DFT results

r2SCAN run on (11-1) double perovskite Ca2ScTaO6 surface finished: surface energy = 1.4 J/m²
r2SCAN run on (010) Ag2MgGeO4 surface [No. 7] finished: surface energy = 0.8 J/m²
r2SCAN run on (111) half-Heusler LiBeAs surface (remark: may be polar) finished: surface energy = 0.6 J/m²
r2SCAN run on (110) Sr2Cu5Al5 surface [No. 65] finished: surface energy = 1.1 J/m²
r2SCAN run on (112) MgRu4Si3 surface [No. 123] finished: surface energy = 2.0 J/m²
r2SCAN run on (11-1) Na3MoN3 surface [No. 9] finished: surface energy = 0.8 J/m²
r2SCAN run on Y2Co2O7 [Fd-3m], (211) surface (remark: may be polar) finished: surface energy = 1.6 J/m²
r2SCAN+rVV10 run on (001) Hf2N2S surface [No. 71] (remark: may be polar) finished: surface energy = 2.7 J/m²
r2SCAN run on (001) SrNbO3 surface [No. 62] finished: surface energy = 1.4 J/m²
r2SCAN run on (112) Na3HgF7 surface [No. 1] (remark: may be polar) finished: surface energy = 0.2 J/m²
r2SCAN run on (331) Ti3Ga3C surface [No. 227] finished: surface energy = 1.6 J/m²
r2SCAN run on TaW7 [Im-3m], (310) surface finished: surface energy = 4.0 J/m²
r2SCAN run on ThMnCo4 [Cmmm], (041) surface finished: surface energy = 1.9 J/m²
r2SCAN run on (10-11) NaGeSbTe3 surface [No. 156] finished: surface energy = 0.2 J/m²
r2SCAN run on Sc3Se2S2 [C2/m], (101) surface finished: surface energy = 0.6 J/m²
r2SCAN run on (11-20) Nb5Ge3C surface [No. 193] finished: surface energy = 2.1 J/m²
r2SCAN run on (121) AgZn6Ga6 surface [No. 71] (remark: perhaps lowered by a distortion) finished: surface energy = 0.4 J/m²
r2SCAN run on tricadmium silicate (Cd3SiO5) [No. 129], (001) slab finished: surface energy = 1.2 J/m²
r2SCAN run on (110) La3Au3Bi4 surface [No. 220] finished: surface energy = 0.9 J/m²
r2SCAN run on bismuth oxytelluride (Bi2O2Te) [No. 139], (103) slab finished: surface energy = 0.4 J/m²
r2SCAN run on (10-11) Zr5Al3N surface [No. 193] finished: surface energy = 1.9 J/m²
r2SCAN run on (0001) Ca3GaN3 surface [No. 176] finished: surface energy = 0.7 J/m²
r2SCAN run on (103) Co4Ru3 surface [No. 139] finished: surface energy = 2.5 J/m²
r2SCAN run on magnesium tetraphosphide (MgP4) [No. 14], (111) slab (remark: may be polar) finished: surface energy = 0.8 J/m²